Simulation summary

1. Ti4IrZn (C2/m): r2SCAN volume 16 Å³/atom
2. TiH2Se2 (C2/m): r²SCAN+rVV10 plasma frequency 1.42 eV, rms Fermi velocity 3.12 ×10⁵ m/s, resistivity times mean free path 97.6 ×10⁻¹⁶ Ω m², lowest plasma frequency 0.08 eV, highest plasma frequency 1.75 eV, resistivity times mean free path along best axis 64.1 ×10⁻¹⁶ Ω m²
3. K2TlTiCl6 (P-1): r²SCAN+U+rVV10 energy of formation -1.9 eV/atom
4. YCrSnO6 (Cc): r²SCAN+U electron density of states mass 1.1 m_e, effective density of conduction states at 300 K 2.9e+19 per cm³, distance to the next conduction band of its spin 0.01 eV, distance to the conduction bottom of the other spin 1.28 eV, hole mass 3.4 m_e, hole density of states mass 3.4 m_e
5. LaZnAl6 (P4/mmm): r2SCAN elastic constant (C11) 109 GPa, elastic constant (C12) 41.2 GPa, elastic constant (C13) 54.8 GPa, elastic constant (C33) 149 GPa, elastic constant (C44) 52.8 GPa, elastic constant (C66) 37.4 GPa
6. Y2Au4GaAl3 (P-4m2): r2SCAN colour CIELAB (L*) 75, colour CIELAB (a*) 5, colour CIELAB (b*) 2, colour CIELAB (C*) 5
7. Na3Rh3PuS8 (R-3m): r2SCAN electron density of states mass 1.0 m_e, effective density of conduction states at 300 K 2.7e+19 per cm³, distance to the next conduction band of its spin 0.07 eV, hole mass 8.9 m_e, hole density of states mass 6.9 m_e, effective density of valence states at 300 K 4.6e+20 per cm³
8. NiPd5Pt6 (Immm): r2SCAN magnetisation 0.26 T, spin polarisation at Fermi level -24 %